Task: estimate the LDA + Landauer transport result for substitutional Mn on the Sc sublattice at the Σ11 (113)[1-10] symmetric tilt boundary in L12 Al3Sc (areal solute density 1.81 atoms/nm²) (remark: the same calculation in r2SCAN missed its lab check on pure metals' clean boundaries; what a magnetic solute adds depends strongly on the functional; may not be converged).
Answer: specific resistance of one spin channel alone (spin up) 3.53 fΩ m² and specific resistance of one spin channel alone (spin down) 3.27 fΩ m²

Task: estimate the LDA + Landauer transport result for Mn at the Σ7 (321)[-111] symmetric tilt grain boundary in bcc Mo (substituting for Mo, 2.69 solute atoms per nm²) (remark: the same calculation in r2SCAN missed its lab check on pure metals' clean boundaries; the solute changed the boundary's structure; the functionals differ widely on the added resistance; what a magnetic solute adds depends strongly on the functional; the functionals differ on the solute's moment; may not be converged; its magnetic state is unsure).
Answer: specific resistance of one spin channel alone (spin up) 1.48 fΩ m² and specific resistance of one spin channel alone (spin down) 1.48 fΩ m²

Task: estimate the r2SCAN + Landauer transport result for the Σ9(221)[1-10] STGB in CsCl-type RuAl with Mn substituted for Ru (areal solute density 3.75 atoms/nm²) (remark: this method missed its lab check on pure metals' clean boundaries; what a magnetic solute adds depends strongly on the functional; may not be converged).
Answer: specific resistance of one spin channel alone (spin up) 2.61 fΩ m² and specific resistance of one spin channel alone (spin down) 2.80 fΩ m²